DFT results

MgZnO₂:Mo (space group Pmc2₁) with Mo substituting 6.25% of Zn, [Mo_Zn] = 1.3×10²¹ cm⁻³, ordered alloy, periodic array of neutral dopants, at the undoped r2SCAN lattice, site symmetry 1, no spin-orbit coupling
functional: r2SCAN meta-GGA
remark: the same calculation in HSE06 missed its lab check; another form is close in energy, and other methods may prefer it; dopant states pin the Fermi level, so the carrier count is an estimate
m_opt,a of the pristine host under rigid-band electron doping to the same carrier concentration: 0.353 m0
m*_opt along b (rigid-band model of the undoped host at the same electron density): 0.372 m0
m_opt,∥c (undoped host, RBA, matched electron concentration): 0.362 m0

MgZnO2 (Pmc21) with Zr on 3.12% of the Mg sites (6.6×10²⁰ cm⁻³), ordered alloy, periodic array of neutral dopants, at the undoped r2SCAN lattice, no spin-orbit coupling
functional: TASK on r2SCAN geometries
remark: the same calculation in HSE06 missed its lab check
m_opt,a of the pristine host under rigid-band electron doping to the same carrier concentration: 0.502 m0
m*_opt along b (rigid-band model of the undoped host at the same electron density): 0.531 m0
m_opt,∥c (undoped host, RBA, matched electron concentration): 0.513 m0

MgZnO₂:In (space group Pmc2₁) with In substituting 6.25% of Mg, [In_Mg] = 1.3×10²¹ cm⁻³, ordered alloy, periodic array of neutral dopants, at the undoped r2SCAN lattice, no spin-orbit coupling
functional: r2SCAN meta-GGA
remark: the same calculation in HSE06 missed its lab check
m_opt,a of the pristine host under rigid-band electron doping to the same carrier concentration: 0.496 m0
m*_opt along b (rigid-band model of the undoped host at the same electron density): 0.516 m0
m_opt,∥c (undoped host, RBA, matched electron concentration): 0.505 m0

MgZnO₂:Nb (space group Pmc2₁) with Nb substituting 12.5% of Mg, [Nb_Mg] = 2.6×10²¹ cm⁻³, ordered alloy, periodic array of neutral dopants, at the undoped r2SCAN lattice, no spin-orbit coupling
functional: LAK on r2SCAN geometries
remark: the same calculation in HSE06 missed its lab check
m_opt,a of the pristine host under rigid-band electron doping to the same carrier concentration: 0.587 m0
m*_opt along b (rigid-band model of the undoped host at the same electron density): 0.606 m0
m_opt,∥c (undoped host, RBA, matched electron concentration): 0.596 m0

MgZnO2 (Pmc21) with Ga on 12.5% of the Zn sites (2.6×10²¹ cm⁻³), ordered alloy, periodic array of neutral dopants, at the undoped r2SCAN lattice, no spin-orbit coupling
functional: r2SCAN meta-GGA
remark: the same calculation in HSE06 missed its lab check
m_opt,a of the pristine host under rigid-band electron doping to the same carrier concentration: 0.591 m0
m*_opt along b (rigid-band model of the undoped host at the same electron density): 0.612 m0
m_opt,∥c (undoped host, RBA, matched electron concentration): 0.599 m0